Computed values

formula; symmetry; system; theory; substitution energy [eV]
ordered Sn0.5Ge0.5Si2N4; Pm, monoclinic; S-for-N substitution (S(N)) (site 3 of 8), sublattice concentration 1/16; SevenNet-l3i5 (machine-learned potential); 2.4